Ca2CrN2 in C2/m by PBEsol+DMFT -> largest lasting moment of a d shell in the paramagnet 0.810 μB, largest instantaneous moment of a d shell 1.947 μB, mass enhancement of the quasiparticles 1.921
Te2Se in R3m, -2.4% biaxial strain parallel to (0001) by GW (G0W0 from HSE06) -> calculated band gap 0.79 eV
L12 NbRu3 in Pm-3m, -2.4% (111) biaxial strain, out-of-plane dimension fixed by DFT-PBEsol -> density of states within about 0.2 eV of the Fermi level 0.995 states/eV per atom, mean Fermi velocity 5.286 10⁵ m/s, energy relative to the unstrained cell 39.99 meV/atom, mean in-plane stress, positive in tension -19.95 GPa
MgCdSi2P4 in I-4, +2.4% (001) biaxial strain, out-of-plane dimension fixed by WC -> calculated band gap 1.34 eV
Sc3CoAl3Si2 in P-62m by MACE-MPA-0 (machine-learned potential) -> shear modulus (Hill average) 75.18 GPa, Young's modulus (Hill average) 183.9 GPa, elastic constant C11 189.5 GPa, elastic constant C12 58.82 GPa, elastic constant C13 74.87 GPa, elastic constant C33 201.8 GPa
SnW4S3Se7 in P3m1 by DFT (LDA) -> volume 19.8 Å³/atom
In3Al2N4Sb in R3m by PET-MAD-S 1.6 (machine-learned potential) -> elastic constant C11 188.1 GPa, elastic constant C12 88.34 GPa, elastic constant C13 22.79 GPa, elastic constant C33 136.4 GPa, elastic constant C44 -14.35 GPa
CaLaRhPt in Amm2 by DFT-PBEsol -> density 8.804 g/cm³, mean distance to the nearest neighbour 2.845 Å, lattice constant a 4.183 Å, lattice constant b 3.941 Å, lattice constant c 10.91 Å, mean distance from the Pt site to its 2 nearest neighbours 2.743 Å
Ag2ZnF4 in I-4 by DFT-r2SCAN (remark: without LO-TO splitting) -> highest zone-center phonon frequency 488 cm-1
EuLaZnIn in Imm2 by DFT-PBEsol -> volume 27.3 Å³/atom
Li2GeMoN4 in I-4 by DFT-HSE06 -> lowest optical phonon at the zone centre (negative if imaginary) 249.0 cm⁻¹
V2Cr3 in I4/mmm, -0.5% biaxial strain parallel to (110) by MACE-MPA-0 (machine-learned potential) (remark: without LO-TO splitting) -> highest zone-center phonon frequency 314 cm-1
MgCdGe2As4 in I-4, +1% [100] uniaxial strain by DFT-HSE06 -> volume 25.1 Å³/atom
WRu2Pd in P4/mmm by SevenNet-0 (machine-learned potential) -> elastic constant C44 110.5 GPa, Poisson's ratio (Hill average) 0.392, longitudinal speed of sound in a polycrystal 5.333 km/s, transverse speed of sound in a polycrystal 2.251 km/s, elastic Debye temperature 309.2 K
ScTiB4 in P6/mmm by RPA@r2SCAN -> formation energy -0.96 eV/atom
Cd4HgS5 in I-4 by PET-OMAD-S (machine-learned potential) -> formation energy -0.54 eV/atom